First-principles data

According to HSE06, the fluorine–nitrogen complex (F_{i}–N_{O}) in monoclinic zirconia (charge -1, spin 1/2, on the O site with 3 Zr at a mean 2.09 Å, about C1 symmetry, nucleus: Zr with 7 O at 2.05 to 2.29 Å, 4.4 Å from the atom with the most spin) (remark: this charge is never the stable one) has a quadrupole interaction constant eQV_zz/h for zirconium-91 of -29.6 MHz, an asymmetry parameter η of 0.46, a local spin population from Voronoi analysis of 0.004 electrons, a PAW-sphere s spin population of the atom of 0.001 electrons, a p contribution to the site's PAW-sphere spin magnetisation of 0.001 electrons and a d contribution to the site's PAW-sphere spin magnetisation of 0.003 electrons.
At the HSE06-D3(BJ)//r2SCAN+rVV10 level, the ligand transfer F* + Al(NMe2)3 → NMe2* + AlF(NMe2)2, which hands NMe2 to a top Zn atom (originally bonded to 4 F and 1 O) on fluorinated wz-ZnO(10-10), 11.9 F nm⁻² (surface unit cell of 1.34 nm²) (remark: not checked against measurements; its electronic state is in doubt; the surface is metastable, as it has a lower form) shows a lowest bound-state energy found, referenced to the separated reactants of -3.32 eV and an E(separated products) − E(most strongly bound state found) of 2.24 eV.
According to r2SCAN+rVV10, initially bare Ir(100), after adsorbing 6.8 O per nm² (1.18 nm² cell) (remark: from a provisional projection) has a mean ICOHP for O-Ir pairs where the added O binds to 2 Ir of -4.91 eV and an average O–Ir ICOBI of added O atoms coordinated to 2 Ir of 0.62.
At the optB88-vdW//rev-vdW-DF2 level, the reaction Mo(CH2CHCH2)Cp(CO)2* + O* → Mo(CH2CCH2)Cp(CO)2* + OH* on Mo(321) precovered with 10.8 O per nm² (1.67 nm² surface supercell) (remark: the same calculation in rev-vdW-DF2 missed its lab check on clean surfaces' barriers; an adsorbed state may be short-lived; it may split as it lands; the barrier may be far too high, as the path may not begin at the reactant's lowest pose) shows an E_a relative to separately adsorbed reactants of 3.24 eV.
At the optB88-vdW on rev-vdW-DF2 geometries level, an ordered monolayer of the thiol C12H26S (R-SH → RS* + ½ H2, R = dodecyl) on bare β-Mo2N(001) (5.54 molecules per nm², 1 per cell) (remark: not checked against measurements; r2SCAN+rVV10's magnetism here may be an artefact; the uncoated surface has a lower, rebuilt form) shows an energy of reaction per attached molecule starting from the unfunctionalised substrate and the gas (negative if downhill) of -3.35 eV.
According to LAK ΔSCF on r2SCAN geometries, a Zn atom (neighbours O at 1.94, 1.98 and 2.01 Å; H at 1.71 Å; nearest metal Zn at 3.01 Å; 1.71 Å from the defect) at an O vacancy holding two H (charge +2; as one H on metal and a hydroxyl; the missing O was bonded to 4 Zn; nearest metals Zn at 1.9 Å, Zn at 1.9 Å, Zn at 2.0 Å, Zn at 2.0 Å and Ga at 3.6 Å) in a-In–Ga–Zn–O with cation ratio In:Ga:Zn = 5:1:6 (remark: not checked against measurements; a learned potential made the glass; without the cell's charged background, about 0.2 eV higher per unit of positive charge) has a Zn 2p binding energy relative to the average for zinc in the defect-free film of 0.38 eV.
At the RPBE//r2SCAN+rVV10 level, the ligand transfer F* + CCl4 → Cl* + CFCl3, which hands Cl to a top Al atom (originally bonded to 5 F) on α-AlF3(01-12) at its fivefold site (1.92 nm² cell) (remark: r2SCAN+rVV10 missed its lab check on barriers; the ligand ends on another atom; the saddle may be that of another motion) shows an overall barrier including desorption (largest rise from any state to a later one) of 1.15 eV.
According to HISS, the iron–carbon complex (Fe_{i}–C_{Si}) in Si (silicon) (total magnetic moment 3 μB for q = +1 and 2 μB for q = 0, metastable configuration at q = +1) (remark: the pair isn't bound at some charges; such barriers missed their lab check, and real ones can be far lower) has a classical barrier for electron capture at charge state +1 (configuration-coordinate diagram) of 0.07 eV, a Marcus-theory energy barrier to electron capture, initial charge +1 of 0.06 eV and a hole capture barrier from Marcus theory (initial charge state 0) of 1.86 eV.
At the HSE06 on r2SCAN geometries level, an In atom (bonded to 6 O at 2.13 to 2.44 Å) in amorphous ternary oxide containing indium and zinc in a mole ratio of 1 to 3 (defect-free, melt-quenched sample 6) (remark: such values missed their lab check, which had only other elements; a learned potential made the glass) shows a ¹¹⁵In quadrupolar coupling constant C_Q of 287 MHz.
According to transition-state theory on HSE06-D3(BJ)//r2SCAN+rVV10 with a CCSD(T) cluster correction, the reaction N-SiH2(NMe2)* + NH3 → N-SiH2(NH2)* + HNMe2 (co-reactant's ligand exchange; following N-H* + SiH2(NMe2)2 → N-SiH2(NMe2)* + HNMe2; the grafted Si is bonded to one NH of the surface) on β-Si3N4(0001) with respective NH2 and NH surface densities of 6.0 and 6.0 nm⁻² (1.50 nm² surface cell) (remark: r2SCAN+rVV10 missed its lab check on barriers) has a log_10 k(300 °C) for barrier crossing by the adsorbed reactant (k in s⁻¹) of -3.3 and a log_10 k(400 °C) for barrier crossing by the adsorbed reactant (k in s⁻¹) of -1.4.
According to BEEF-vdW on rev-vdW-DF2 geometries, an ordered monolayer of the sulfonic acid C18H38O3S (R-SO3H → RSO3* + H*, R = octadecyl, H* on a surface anion) on bare (100)-oriented MgO surface (remark: this kind of calculation missed its lab check) has a molecular areal density of lowest energy per molecule (candidates 3.25, 3.79 and 4.55) of 3.25 molecules/nm².
At the r2SCAN with HSE06 band edges level, the platinum interstitial (Pt_{i}) in ZnSe (zinc selenide) (remark: a lower state may be missing; spin-orbit coupling matters here, and is left out; less sure for a partly filled d or f shell; the host's gap may be too narrow) shows an ε(+1/0) − E_v of 0.62 eV and an E_c − ε(+1/0) of 1.80 eV.
According to r²SCAN, the scandium–nitrogen complex (ScHf–NO) in ordered Hf0.5Zr0.5O2 (Pc) (polar orthorhombic phase, alternating Hf/Zr (001) layers, charge state +2, O site coordinated by 2 Hf (2.04–2.13 Å) and 1 Zr (2.17 Å)) (remark: such values missed their lab check, which had only other elements) has an initial-state shift in Hf 4f core-electron binding energy (ΔCEBE) from its perfect-crystal value, for a single atom 2.9 Å from the defect center of 0.21 eV, an initial-state shift in Zr 3d core-electron binding energy (ΔCEBE) from its perfect-crystal value, for a single atom 3.0 Å from the defect center of 0.35 eV, an initial-state shift in Zr 3d core-electron binding energy (ΔCEBE) from its perfect-crystal value, for a single atom 3.2 Å from the defect center of 0.42 eV and an initial-state shift in Zr 3d core-electron binding energy (ΔCEBE) from its perfect-crystal value, for a single atom 3.7 Å from the defect center of 0.49 eV.
According to PBEsol, the band of the antisymmetric Si-C stretch of CH3 bonded to Si (mixed with the Al-O stretch of OH bonded to two Al; rock of CH3 bonded to Si; 2 modes per cell) at the reacting site before the step O-SiMe3* + ZnEt2 → O-ZnEt* + SiMe3Et (earlier: SiMe3(NMe2) binds at O-H and loses NMe2 as HNMe2) on OH-terminated α-Al2O3(0001) with 15.3 bridging OH nm⁻² (1.4 nm² supercell) has an average bond length for the stretching mode of 1.885 angstrom.
According to binary-encounter-Bethe (BEB) theory on G0W0 levels//ωB97X-D3(BJ), gaseous BCl(NEtMe) (name: chloro(ethylmethylamido)boron) (remark: not checked against measurements) has an energy of the electron-impact ionisation cross-section maximum of 72 eV.
According to r²SCAN, an O atom (bonded to 1 In and 2 Ga at 1.84 to 2.16 Å) (the lower in coupling of 2 such) in amorphous ternary oxide containing indium and gallium in a mole ratio of 1 to 2 (defect-free, melt-quenched sample 5) (remark: such values missed their lab check; a learned potential made the glass) has a C_Q (e²qQ/h) of ¹⁷O of 3.86 MHz and an electric field gradient asymmetry parameter of 0.33.
At the rev-vdW-DF2 level, Rh_5 cluster on the clean m-WO3(001) surface (lowest-energy geometry found, no chemical reaction with the support) (remark: the same calculation in r2SCAN+rVV10 missed its lab check) shows a binding energy per atom relative to isolated adatoms (positive = bound) of 0.88 eV, an energy to remove one atom from the cluster as an isolated adatom of 1.96 eV, an energy per atom relative to the bulk metal of 1.85 eV, an average binding energy per atom of the supported cluster, free-atom reference (positive = bound) of 4.26 eV and an energy cost of dividing into two surface-bound clusters with 3 and 2 atoms of 3.11 eV.
According to r2SCAN+rVV10, the (10-10) surface of ZrS2 (P-3m1) (1T polytype, 15.9 Å slab, with a stepped cut in a cell of 3.68 × 11.71 Å) (remark: may be a surface state) has an energy to raise an electron from the highest filled state to the vacuum level of 7.02 eV.
According to r2SCAN on HSE06 geometries, O on As's site next to Se on As's site in zinc-blende GaAs (F-43m) (charge +1, spin 1/2, about Cs symmetry) (remark: this charge is never the stable one) has a net unpaired spin on all arsenic atoms combined of 0.30 electrons, a net unpaired spin on all gallium atoms combined of 0.56 electrons, a net unpaired spin on all oxygen atoms combined of 0.09 electrons and a net unpaired spin on all selenium atoms combined of 0.05 electrons.
According to r2SCAN on HSE06 geometries, cobalt substituting for titanium (CoTi) in antiferrodistortive strontium titanate (charge -2, spin 3/2, about Ci symmetry, nucleus: Ti with 6 O at 1.81 to 2.05 Å, 3.86 Å from the atom with the most spin, mean of 4 alike) (remark: not checked against measurements; some of the distortion may be the host's own) has an e²qQ/h of ⁴⁷Ti of -18.4 MHz.
At the LAK on r2SCAN geometries level, an In atom (neighbours O at 2.14, 2.14, 2.19, 2.20 and 2.39 Å; H at 1.78 Å; nearest metal In at 2.97 Å; 1.78 Å from the defect) at interstitial H (charge -1; as H on metal; nearest metals In at 1.8 Å, In at 1.9 Å, In at 2.9 Å, In at 3.0 Å and Ga at 3.7 Å) in amorphous ternary oxide containing indium and gallium in a mole ratio of 2 to 1 (remark: such values missed their lab check, which had only other elements; a learned potential made the glass; usually not the lowest form at this charge) shows a ¹¹⁵In quadrupolar coupling constant C_Q of -90 MHz and an electric field gradient asymmetry parameter of 0.51.
According to r2SCAN+rVV10, Zr/1T-HfS2 monolayer with one upper-face S monovacancy (one Zr atom, no substrate) (at the top of the penetration barrier) has a signed height from the midplane of the layer, positive above of 0.11 angstrom, a net Bader charge of Zr of 1.69 e, a shortest Zr–S distance d_min of 2.61 angstrom, a shortest Zr–Hf distance d_min of 2.81 angstrom and an E_def of the sheet of 5.54 eV.
At the LDA level, perovskite SrTiO3 with 6 Nd for Sr and 6 Al for Ti in 8 formula units (one quasi-random cell, stress-free, space group Amm2, pseudocubic axes a ≤ b ≤ c, single domain at 0 K and fixed strain) (remark: the same calculation in r2SCAN+rVV10 missed its lab check; omits the quantum motion that keeps real SrTiO3 non-polar) shows a smallest eigenvalue of the static dielectric tensor of 20.3, a median eigenvalue of the static permittivity tensor ε_s of 29.9 and a max. principal static k-value of 33.4.
At the HSE06 level, interstitial hydrogen near the interfaces of a Hf0.5Zr0.5O2/SiO2 bilayer dielectric on Si(001) (2.1 Å into amorphous SiO2 from interface 2 = first SiO2/Hf0.5Zr0.5O2 boundary, +1 state bonded to 1 O, -1 state bonded to 1 Hf) (remark: one site in one model; not converged with the cell's size; this method missed its lab check) shows a (+1/-1) charge transition level above the Si VBM of 0.30 eV, a trap level depth E_c − E_t for the +1/-1 transition, relative to E_c of silicon of 0.83 eV, an E_t − E_v (+1/-1), a-SiO2 of 3.93 eV, a depth of the (+1/-1) defect level below the conduction band edge of amorphous SiO2 of 3.54 eV, an E_t − E_v (+1/-1), a-Hf0.5Zr0.5O2 of 3.40 eV and a depth of the (+1/-1) defect level below the conduction band edge of amorphous Hf0.5Zr0.5O2 of 1.91 eV.
At the r2SCAN on HSE06 geometries level, Ti on Hf's site next to a vacancy of O in HfO2 (Pca21) (charge -2, spin 1, on the O site with 4 Hf at a mean 2.18 Å, about C1 symmetry, nucleus: O with 2 Hf at 2.04 Å and 1 Ti at 2.19 Å, 2.19 Å from the atom with the most spin) (remark: the electron may be partly the host's own) shows a local spin population from Voronoi analysis of 0.025 electrons.
At the LAK on r2SCAN geometries level, a Ga atom (bonded to 4 O; 2.98 Å from the defect) (the lower in coupling of 2 such) at interstitial H (charge -1; as H on metal; nearest metals Zn at 1.6 Å, Zn at 1.7 Å, Zn at 2.7 Å, Zn at 2.9 Å and Zn at 3.0 Å) in amorphous ternary oxide containing gallium and zinc in a mole ratio of 1 to 5 (remark: such values missed their lab check; a learned potential made the glass; usually not the lowest form at this charge; includes a lasting rearrangement of the glass) shows a NQCC C_Q for Ga-71 of 6.6 MHz.
At the HSE06 level, the chlorine–beryllium complex (ClO–BeGa) in beta-gallium oxide (C2/m) (charge +1, spin 1/2, on the Ga site with 4 O at a mean 1.84 Å and the O site with 3 Ga at a mean 1.91 Å, about C1 symmetry, nucleus: Cl with 1 Be at 2.15 Å and 2 Ga at 2.36 to 2.40 Å, part of the defect, 2.89 Å from the atom with the most spin) shows an eQV_zz/h for ³⁵Cl of 16.0 MHz, an asymmetry parameter η of 0.56, a local spin population from Voronoi analysis of 0.022 electrons, a PAW-sphere s spin population of the atom of 0.001 electrons and a p contribution to the site's PAW-sphere spin magnetisation of 0.019 electrons.
According to r2SCAN+rVV10, O3 adsorbed on bare GaP(110) (coverage 0.80 per nm², reacted: split into O (on Ga and P), PO (with P from the surface, on Ga) and O (on Ga), 2 O-O bonds opened) (remark: this method missed its lab check) has a reactive adsorption energy from the gas (negative if exothermic) of -10.99 eV.
At the TASK level, a Si vacancy near the interface of nitrided SiO2 on the polar faces of 4H-SiC (6.4 Å into the 4H-SiC from interface 2, the C face, (000-1), of 4H-SiC against nitrided SiO2, at a site bonded to 4 C) (remark: one site in one model; a metastable level in HSE06; the defect moves or rebonds away from this site; the same calculation in HSE06 missed its lab check) shows a defect level (+1/-1) above E_V of 4H-SiC of 1.40 eV.
According to r2SCAN+rVV10, the reaction Sr(CO)* + 2 F* → Sr vacancy + SrF2(CO)(g) at a top Sr atom (originally bonded to 7 F) on (111) surface of SrF2 (surface unit cell of 1.29 nm²) (remark: not checked against measurements) has an etch product desorption energy of 6.67 eV.
According to rev-vdW-DF2, the band of the O-H stretch of weakly hydrogen-bonded OH bonded to Si (the higher in wavenumber of 2 such; 2 modes per cell) at the reacting site before the step O-H* + GaMe3 → O-GaMe2* + CH4 on α-cristobalite SiO2(101) surface with 4.9 single silanol groups per nm² (1.6 nm² supercell) (remark: such values missed their lab check in r2SCAN+rVV10) has an intensity-weighted band center in the harmonic approximation of 3622 1/cm.
According to PBE0-D3(BJ)//ωB97X-D3(BJ), the gas-phase reaction between RhCl3 and GeH3 yielding RhCl2 and GeH3Cl by abstraction (remark: the same calculation in ωB97M-V missed its lab check on transition metals' reaction enthalpies; a ground state's spin is unsure) has a heat of reaction ΔH at 298 K of -211.5 kJ/mol.